TaNbAgS4, neutral Ta vacancy in a sheet, 28-atom cell by HSE12s+SOC → density of states within about 0.4 eV of the Fermi level 0.378 states/eV per atom
Sn3SiGe4 (Amm2) by r2SCAN meta-GGA → density of states within about 0.4 eV of the Fermi level 0.072 states/eV per atom
Sc4CNSe2 (P2/m), neutral N-on-C antisite, 32-atom cell by HISS → density of states within about 0.4 eV of the Fermi level 0.261 states/eV per atom
Ta3Si5C8 (P3m1) by rSCAN → density of states within about 0.4 eV of the Fermi level 0.281 states/eV per atom
Sb2CrS6 (P-1), substitutional Se on the S site (next to 1 Cr and 2 Sb), 1 of 24 replaced by DFT-LDA → density of states within about 0.4 eV of the Fermi level 0.388 states/eV per atom, net spin moment of the cell 8.661 μB, largest spin moment on one atom 2.492 μB
V4Ga2BC (Pm) by GGA-PBEsol → density of states within about 0.4 eV of the Fermi level 0.510 states/eV per atom, energy of mixing from V2GaC and V2GaB in the R3m structure -9.143 meV/atom
VAgK2Cl6 (P-3m1) by r2SCAN meta-GGA (remark: doubtful: the run may have ended in a false, metastable or unconverged electronic or spin state) → density of states within about 0.4 eV of the Fermi level 0.329 states/eV per atom, spin polarisation near the Fermi level 99.07 %, largest spin moment on one atom 1.890 μB
Co3Ru3Ta2 (P-4m2) by rev-vdW-DF2 → density of states within about 0.4 eV of the Fermi level 1.103 states/eV per atom